First-principles data

According to r2SCAN, the TbSe2(100) surface (P21/c) (remark: on (100), C next to Tb, H to Se) has a r2SCAN activation energy for dissociation of adsorbed CH4 of 2.37 eV, a kinetic barrier to dissociative adsorption of CH4 gas with the r2SCAN meta-GGA of 2.279 eV and a CH4 dissociation TS energy (r2SCAN) of 2.28 eV. At the r2SCAN level, the (20-1) surface of Ti5TaC3 (C2/m) shows a γ_surf of 2.60 J m⁻².